Computed values

Experimentally, SiC (3C, F-43m) has a formation enthalpy of -62.7 kJ/mol (298 K). DFT-PBEsol predicts that 2H-silicon carbide (P6_3mc) (initial structure: wurtzite) has a formation energy per atom of -0.3 eV atom⁻¹. PET-OMat-S (machine-learned potential) gives SnSi3Ge4 (Pmm2) (-4.5% biaxial strain in the (001) plane, other dimensions held) a strain energy per atom of 49.22 meV/atom and an avg. in-plane stress (+ = tension) of -8.179 GPa. DFT-PBEsol predicts that Mg4HfTiS8 (P2221) has a cell volume per atom of 21 A^3/atom. DFT-PBEsol predicts that HfO6SnSr2 (I4/m) has an electron band mass of 0.38 m_0. SevenNet-l3i5 (machine-learned potential) gives AsNaZn (P4/nmm) ((001) biaxial strain, ε = +0.75%) (remark: without LO-TO splitting) an ω_max(Γ) of 180 cm-1. DFT (r2SCAN) gives Bi4Fe7MnO18 (P1) a calculated gap between occupied and unoccupied bands at the sampled k-points (may overestimate the band gap, reported as 0 below 0.1 eV) of 0.76 eV. DFT-PBE gives BiLiO6TiZr (Cm) a density of 4.959 g/cc, a mean nearest-neighbour distance of 1.953 angstrom, an a of 10.45 angstrom, a cell length b of 5.612 angstrom, a cell length c of 5.528 angstrom and a conventional-cell β of 111.3 degrees. hybrid DFT (HSE06) predicts that SnSiS4 (C2) has a calculated direct band gap of 2.748 eV. MS2 predicts that AsB3P2 (P3m1) has a calculated direct band gap of 3.144 eV. SevenNet-0 (machine-learned potential) predicts that C6HfSi5 (P3m1) has a bulk elastic modulus of 207 GPa. DFT (LDA) gives CaO2Zn (P3m1) a calculated energy band gap of 1.4 eV. DFT-PBE gives AsIn3P2 (P3m1) a calculated energy band gap of 0.0 eV. In the lab, ZrSSe (P-3m1) shows a band gap of 1.46 eV (single crystal, n-type, approximate). GW (G0W0 from PBE) gives ZrSSe (P3m1) a calculated energy band gap of 1.1 eV. DFT (LDA) gives GaSSb3Te5 (R3m) an electronic DOS in a window of about ±0.2 eV centered on the Fermi energy of 0.159 states/eV per atom. DFT-PBE predicts that Be2Se2Te3Zn3 (R3m) has a θD^el of 266.0 K. SCAN gives CoPtCu (P3m1) (on the lattice of CoNiCu) a net magnetic moment μ of 0.6 Bohr magnetons per atom.